Calculated properties

Task: estimate the v2-sregTM result for a neutral C interstitial in Zr4AlC3 in P63/mmc (48-atom cell).
Answer: density of states within about 0.4 eV of the Fermi level 0.257 states/eV per atom

Task: estimate the r2SCAN+D3(BJ) result for ordered Sn₀.₃₇₅Si₀.₁₂₅Ge₀.₅ in Amm2, orthorhombic.
Answer: density of states within about 0.4 eV of the Fermi level 0.068 states/eV per atom